Compound & Space group & Functional & Result \\
\hline
weberite FeNiNa$_2$F$_7$ & - & r2SCAN+U & calculated band-gap energy 2.63 eV \\
GaCdAg$_2$F$_8$ & P2/m, No. 10 & r2SCAN shifted to the HSE06 gap & long-wavelength refractive index 2.14; ε$_{inf}$ 4.56; index of refraction at 589 nm 1.47; zero-frequency electronic birefringence Δn(0) 1.326; birefringence at 589 nm 0.589; direct absorption onset at α = 1 μm⁻¹ 0.97 eV \\